Ag at the fcc Cu Σ13 (431)[-111] symmetric tilt boundary, one solute atom per 0.98 nm² / r²SCAN (remark: not checked against measurements) / surface segregation energy from a substitutional site in bulk Cu, solute left at its as-cleaved site (negative if bound): -0.58 eV
Au segregant at the N-terminated Cu(111)/TiN(111) coincidence interface, one solute atom per 0.66 nm², matched at 4:3 surface cells, rotated by 30°, TiN strained by -2.4% and -2.4% / r²SCAN (remark: not checked against measurements; an idealized interface, with no sites tried inside the TiN) / solute segregation energy to the free TiN fracture surface relative to a substitutional site in bulk Cu (negative if bound): 1.53 eV
interfacial Zn in the Cu(111)/bcc-Ta(110) coincidence-lattice supercell, one solute atom per 0.78 nm², matched at 14:10 surface cells, rotated by 10.2°, Ta strained by 3.1% and -2.7% / r²SCAN (remark: not checked against measurements; an idealized interface, with no sites tried inside the Ta; the conductor would break within itself first) / E_seg^FS (solute on the Ta fracture surface vs. substitutional in bulk Cu, negative if bound): 0.03 eV
Cl solute at the CSL-matched Cu(111)‖Ti(0001) interface, one solute atom per 0.66 nm², matched at 4:3 surface cells, rotated by 30°, Ti strained by -0.6% and -0.6% / r²SCAN (remark: not checked against measurements; an idealized interface, with no sites tried inside the Ti; a lower, rearranged form isn't counted; the conductor would break within itself first) / E_seg^FS (solute on the Ti fracture surface vs. substitutional in bulk Cu, negative if bound): -5.42 eV